r²SCAN+D3(BJ)-ATM predicts that rhombohedral ZnSiSe3 in R-3 has a conduction-band effective mass of 0.13 m_0.
DFT (PBEsol) predicts that cubic NbIrPb in F-43m has a conduction-band effective mass of 0.24 m_0.
r²SCAN+SOC gives tetragonal AgHg2GaS4 in I-42m a conduction-band effective mass of 0.09 m_0.
HISS predicts that monoclinic Cd4SnSiO8 in P2/m has a conduction-band effective mass of 0.27 m_0.
TASK predicts that trigonal Li2SrPbP2 in P-3m1 has a conduction-band effective mass of 0.24 m_0.
r2SCAN meta-GGA gives CsLiZnSe2 in I-4m2 a conduction-band effective mass of 0.23 m_0.
mTASK predicts that trigonal ZrSn3S7Se in P3m1 has a conduction-band effective mass of 0.67 m_0.
DFT (PBEsol) gives monoclinic Rb2MgZnSTe2 in Cm a conduction-band effective mass of 0.22 m_0.